First-principles data

Task: estimate the SevenNet-l3i5 (machine-learned potential) result for ordered PbZrSe2.5S0.5 (Pm) (remark: doubtful: it includes the strain energy of another functional's geometry).
Answer: PbZrS3–PbZrSe3 mixing energy (R3m endmembers as reference) -4.599 meV per atom